Calculated properties

crystal	symmetry	system	method	remark	result
gaseous WOCl3	-	name: trichlorooxotungsten	PBE0-D3(BJ)//ωB97X-D3(BJ)	not checked against measurements	vertical ionization energy 8.44 eV; adiabatic ionization energy 7.99 eV; vertical electron affinity 1.99 eV; adiabatic electron affinity 2.36 eV; anion vertical detachment energy 2.87 eV
m-HfO2(010) with TiN(001) top and bottom electrodes	-	O atom (bonded to 3 Hf at 2.06 to 2.25 Å and 1 La at 2.38 Å; bonded to the added La; 4.4 Å into the monoclinic HfO2(010) from the electrode's outer plane) at La on Hf's site (2.8 Å into the monoclinic HfO2(010) from the electrode's outer plane) in a stack	r2SCAN ΔSCF	atoms' shifts narrowly missed their lab check; one small model of the interface; the stack has a lower, rebuilt form	core-level O 1s binding-energy shift (relative to the same atom without the defect) -0.38 eV
(111) surface of CaF2	-	reaction Ca(CH3COO)* + F* → Ca vacancy + CaF(CH3COO)(g) at a top Ca atom (originally bonded to 7 F), 1.52 nm² slab cell	r2SCAN+rVV10	not checked against measurements	desorption energy of the etch product 5.99 eV
Ru-Al compound RuAl	Pm-3m, no. 221	suspended 1.17 nm diameter [100]-oriented nanowire, 24-atom Al12Ru12 repeat unit, axial transport at 300 K	r²SCAN	not checked against measurements; magnetic here, unlike the bulk, perhaps spuriously; functionals differ widely on its moments	ballistic conductance 13.9 G₀; ballistic conductance per cross-sectional area 1.01 ×10¹⁵ S/m²; ratio to the bulk's ballistic conductance per area 0.794; ratio to the bulk's conductivity (at the same constant relaxation time) 0.613; share of the ballistic conductance in the majority spin channel 45 %